First-principles data

| crystal | system | theory | remark | classical electron capture barrier at charge -3 from the configuration coordinate diagram [eV] | Eb (Marcus), electron capture, q = -3 [eV] |
|---|---|---|---|---|---|
| AlN | As dopant on an Al site (As_{Al}), net magnetization 1 μB (q = -3), 0 μB (q = -4) | DD-r²SCAN | one charge is never the lowest (negative U); an unsure charge correction; such barriers missed their lab check, and real ones can be far lower | 0.04 | 0.04 |